DFT results

r2SCAN predicts that cleavage on the (100) plane of CuAl2 (space group I4/mcm) (C16 structure, a cut that shares one atomic plane's atoms between the two sides, with Al outermost on both sides) has a P-wave modulus perpendicular to the plane of 200 GPa.